Simulation summary

Compound & System & Functional & Remark & Built-in voltage (Φ_Bn,top − Φ_Bn,bottom)/q at D = 0 [V] \\
\hline
polar Pca2_1 Hf0.5Zr0.5O2(001) slab between the Ti faces of two TiN(111) electrodes shorted together & 8 cation planes thick, ordered alloy, rock-salt TiN strained to fit the film, abrupt single-domain model, polarization counted from cubic fluorite, with Hf in place of all the outermost cations at its top interface & RPBE on r2SCAN+rVV10 geometries & not checked against measurements; such voltages were far off in lab checks, mostly with the wrong sign & 0.25 \\
MFM capacitor at V = 0 (film: Pca21 ZrO2 (001), both electrodes: W (110)) & 8 cation planes thick, bcc W strained to fit the film, abrupt single-domain model, polarization counted from cubic fluorite, with 1/2 O removed and 1/2 N added for each outermost cation at its top interface & r2SCAN+rVV10 & not checked against measurements; such voltages were far off in lab checks, mostly with the wrong sign & -0.31 \\
short-circuited Pt(111)/wurtzite Al0.67Sc0.33N(0001)/Pt(111) capacitor & 8 cation planes thick, ordered alloy with zigzag chains of the rarer cation, fcc Pt strained to fit the film, abrupt single-domain model, with Ti in place of the metal of the electrode's first plane at its top interface & PBEsol on r2SCAN+rVV10 geometries & not checked against measurements; an electrode reconstructed; such voltages were far off in lab checks, mostly with the wrong sign & -1.13 \\
MFM capacitor at V = 0 (film: Pca21 Hf0.5Zr0.5O2 (001), both electrodes: Mo (110)) & 8 cation planes thick, ordered alloy, bcc Mo strained to fit the film, abrupt single-domain model, polarization counted from cubic fluorite, with W in place of all the outermost cations and 1 O added for each outermost cation at its top interface & TASK on r2SCAN+rVV10 geometries & not checked against measurements; such voltages were far off in lab checks, mostly with the wrong sign & 0.66 \\
(001)-oriented ferroelectric PbTiO3 film (P4mm) sandwiched between short-circuited cobalt-terminated CoAl(001) electrodes & thickness 16 cation planes, TiO2 at the lower interface and PbO at the upper, CsCl-type CoAl electrodes at the film's in-plane lattice constant, abrupt interfaces, one domain & PBEsol on r2SCAN+rVV10 geometries & not checked against measurements; carriers spilled into the film in r2SCAN+rVV10, so barriers and fields reflect a pinned band edge, not the interface; sensitive to spin; such voltages were far off in lab checks, mostly with the wrong sign & -0.02 \\
MFM capacitor at V = 0 (film: Pca21 Hf0.5Zr0.5O2 (001), both electrodes: W (110)) & 8 cation planes thick, ordered alloy, bcc W strained to fit the film, abrupt single-domain model, polarization counted from cubic fluorite, with Sc in place of all the outermost cations and 1/2 O removed for each outermost cation at its top interface & PBEsol on r2SCAN+rVV10 geometries & not checked against measurements; such voltages were far off in lab checks, mostly with the wrong sign & -0.10 \\
MFM capacitor at V = 0 (film: Pca21 Hf0.5Zr0.5O2 (111), both electrodes: Ru (0001)) & 6 cation planes thick, ordered alloy, hcp Ru strained to fit the film, abrupt single-domain model, polarization counted from cubic fluorite, with Zr in place of all the outermost cations at its top interface & r2SCAN+rVV10 & not checked against measurements; such voltages were far off in lab checks, mostly with the wrong sign & 0.03 \\
MFM capacitor at V = 0 (film: Pca21 HfO2 (001), both electrodes: W (110)) & 8 cation planes thick, bcc W strained to fit the film, abrupt single-domain model, polarization counted from cubic fluorite, with 1/2 O added and 1/2 H added for each outermost cation at its top interface & PBEsol on r2SCAN+rVV10 geometries & not checked against measurements; such voltages were far off in lab checks, mostly with the wrong sign & -0.03 \\